First-principles data

formula	system	theory	remark	Ti 2p3/2 core-level binding energy (CLBE, from the surface's pre-adsorption vacuum level, aligned to one measured peak) [eV]
bare anatase TiO2(101)	surface Ti atom (bonded to 5 O, and to F of the adsorbate; 0.9 Å below the adsorbate-free surface's top heavy atom; one of 2 alike) beside reacted hexafluorobutadiene (rearranged), coverage 0.86 per nm²	r2SCAN ΔSCF on r2SCAN+rVV10 geometries	its lab check passed, but had no case like this; its calibration, in a metal, may not carry over; other products may be lower; less sure for a transition metal in a compound	463.27